Simulation summary

With GGA-PBEsol, we obtain for CaRhBi [Pnma, #62] a V/N of 22.5 Å^3/atom.
With r²SCAN, we obtain for the (110) V₂Ru₂Ga surface [Cmcm, #63] (t_film = 5.9 Å) a work function φ of 3.87 eV.
With SCAN+rVV10, we obtain for the point defect Ga_In⁰ (next to 1 In and 3 Se) in In₂GaSe₃ [C2/m, #12] (36-atom supercell, elemental reference states) (remark: doubtful: it includes the strain energy of another functional's geometry) a ΔEf of 0.08 eV.
With r2SCAN+SOC, we obtain for the (110) PtPd₈As₂ surface [C2/m, #12] (t_film = 11.5 Å) a density of states within about 0.2 eV of the Fermi energy of 0.618 states/eV per atom.
Calculations on the (010) TaCo₆Al₅ surface [Cmmm, #65] (t_film = 18.3 Å) with HSE yield a computed bandgap energy of 0.00 eV.
With r²SCAN, we obtain for the point defect V_Ca⁰ in CaIn₂Bi [P4/mmm, #123] (32-atom simulation cell) an average outward breathing displacement of the defect's nearest neighbours of -0.125 Å and a maximum atomic displacement in the host lattice of 0.149 Å.
With r2SCAN+SOC, we obtain for the (001) Ti₄Pd₄Au₃ surface [I4/mmm, #139] (t_film = 15.7 Å) a density of states within about 0.2 eV of the Fermi energy of 0.909 states/eV per atom.
Calculations on boron-site zinc (4-fold site) in alpha-KB3H8 (8.33% Zn-doped) with MGGAC yield a net spin magnetisation per cell of 0.999 μB and a largest local magnetic moment (spin contribution) of 0.178 μB.
Calculations on Ca₂MnBr₆ [P3̄1m, #162] with HSE yield a computed widest gap in the density of states around EF of 4.893 eV, a computed energy separation between the highest filled and lowest empty states of 4.893 eV and a largest local magnetic moment (spin contribution) of 4.576 μB.
Calculations on vanadium incorporated on the P sublattice in chalcopyrite-type CuPN₂ (1/10 substitution) with HSE yield a computed widest gap in the density of states around EF of 2.182 eV and a computed energy separation between the highest filled and lowest empty states of 2.182 eV.
With GGA-PBEsol, we obtain for Hf₂NbAl [Cmcm, #63] a Debye temperature from elastic constants of 276.7 K.
Calculations on the point defect Li_Ag in Sr₇Ag₃ [P6₃mc, #186] (dopant: Li, 16.7%) with vdW-DF-C09 yield a density of states within about 0.4 eV of the Fermi energy of 0.814 states/eV per atom.
With HSE, we obtain for the point defect Au_P (site 4 of 5) in beryllium diphosphide [C2/c, #15] (1/32 substitution) a lattice parameter a of 10.06 Å, a b-axis lattice constant of 10.07 Å, a length of lattice vector c of 7.894 Å, a mean dopant–neighbour distance over the 4 closest atoms of 2.341 Å and a relative change in volume per atom of 0.789 %.
Calculations on the (100) Rh₃Ga surface [Pmmn, #59] (t_film = 4.4 Å) with PET-OMat-S (machine-learned potential) yield a surface formation energy of 1.55 J/m².
With HSE, we obtain for the (100) Ruddlesden-Popper distrontium titanate surface [I4/mmm, #139] (t_film = 7.7 Å) a computed min. direct gap of 4.100 eV.
Calculations on the point defect Si_Ge in PdGeS₃ [C2/m, #12] (1/6 substitution) with DD-r2SCANH yield a computed widest gap in the density of states around EF of 2.361 eV and a computed energy separation between the highest filled and lowest empty states of 2.361 eV.
Calculations on the point defect Cu_Al in Heusler TaCo₂Al (1/8 substitution) with GGA-PBEsol yield a ΔE_sub of 1.22 eV.
With EAM (force field), we obtain for Pt₆Cu₅Al [Cmmm, #65] (remark: doubtful: it relaxed to a cell whose proportions differ from the given one's by over 8%; without LO-TO splitting) an ω_max(Γ) of 298 cm⁻¹.
With r2SCAN+D3(BJ), we obtain for Sc6Sb3AsSe2 [C2/m] a computed bandgap energy of 0.00 eV.
With SCAN+rVV10, we obtain for the point defect V_Ge⁰ in CuCrGeS₄ [C2/m, #12] (28-atom supercell, elemental reference states) (remark: doubtful: it includes the strain energy of another functional's geometry) a ΔEf of 3.73 eV.
Calculations on PbCd3S4 [Cm] with r²SCAN yield a bulk modulus K of 37 GPa.
With GGA-PBEsol, we obtain for the (112̄0) Ag₃Cu₂Al₃ surface [P3m1, #156] (t_film = 7.1 Å) a surface formation energy of 1.10 J/m².
With HSE, we obtain for InGa4P2Sb3 [Cm] (remark: doubtful: the average over energy may be far from the value at the Fermi level itself, and can even change the other way) a density of states within about 0.4 eV of the Fermi energy of 0.009 states/eV per atom.
With GGA-PBEsol, we obtain for the point defect Mo_Mn in ZrMnGe₂ [P4/nmm, #129] (1/8 substitution) (remark: doubtful) a net spin magnetisation per cell of 14.01 μB.